DFT results

1. Au2Hg6S3O (Pmm2): LDA (remark: doubtful: it includes the strain energy of another functional's geometry) mixing enthalpy with respect to Pmma AuHg3O2 and Pmma AuHg3S2 9.077 meV/atom
2. orthorhombic Au2Hg6SO3 (Pmm2): MACE-MPA-0 (machine-learned potential) (remark: doubtful: it includes the strain energy of another functional's geometry) mixing enthalpy with respect to Pmma AuHg3O2 and Pmma AuHg3S2 2.979 meV/atom